First-principles data

the RPA on the volume (on PBEsol's orbitals) run on rhombohedral RbPt2S3 [R-3m, rhombohedral] finished: volume in the random-phase approximation = 23.95 Å^3/atom
r2SCAN+rVV10 run on monoclinic Cu3Mo2Cl9 [Cm, monoclinic] finished: total magnetic moment per atom = 0.00 μB per atom
r2SCAN run on Tl4Ca3Mn2S7 [P-3m1] finished: heat of formation = -1.32 eV/atom
r2SCAN+rVV10 run on As2Se2S [P21/m] finished: heat of formation = -0.12 eV/atom
PBE run on Sr2InRuO6 [P21/c] finished: average volume per atom = 13.4 Å^3/atom
r2SCAN with independent particles and G0W0's gap run on orthorhombic TiP2S6 [Fdd2, orthorhombic], gap: G0W0, wavelength: 589, thickness: 500 finished: polarization anisotropy of the absorption onset = 0.00 eV, α at λ = 589 nm = 0.00 per μm, photovoltaic efficiency limit for an absorber thickness of 500 nm = 9.9 %, IPA optical dielectric constant = 5.57
LDA, by a search for non-collinear orders run on tetragonal Mn2Ge [I4/mmm, tetragonal] finished: total magnetic moment allowing for noncollinear order = 2.57 μB per formula unit
r2SCAN run on BaGdMo2N5 [P4/mmm] (remark: the magnetic order is undecided) finished: largest atom-resolved magnetic moment = 6.90 μ_B, saturation magnetization = 0.62 T, abs((N_↑ − N_↓)/(N_↑ + N_↓)) at E_F = 13 %, FM stabilisation energy against the most favourable competing order = 3 meV per magnetic atom
r2SCAN run on monoclinic Tb2FeSi2 [C2/m, monoclinic] finished: shear modulus μ = 65 GPa, Young's modulus of elasticity = 158 GPa
HSE06 run on inverse spinel CuFe2O4 [Imma, orthorhombic] finished: average volume per atom = 10.6 Å^3/atom
r2SCAN run on hexagonal ScBe3B2 [P6/mmm, hexagonal] finished: total magnetic moment per atom = 0.00 μB per atom
r2SCAN run on KCuCrF6 [P-1] finished: calculated smallest valence-to-conduction band separation at the same k-point = 1.04 eV
r2SCAN run on cubic RbNiCrF6 [F-43m, cubic] finished: density = 4.18 g cm⁻³, atomisation energy per atom = 4.38 eV/atom
r2SCAN+U run on triclinic Mn6Ge11O28 [P-1, triclinic] finished: density = 5.37 g cm⁻³, signed distance to the hull of all other phases (positive above) = 25 meV per atom
r2SCAN+U run on monoclinic Li2Mn2O5 [C2, monoclinic] finished: heat of formation = -2.06 eV/atom
PBE run on cubic Lu3ZrRh4 [Im-3m, cubic] finished: calculated E_g = 0.00 eV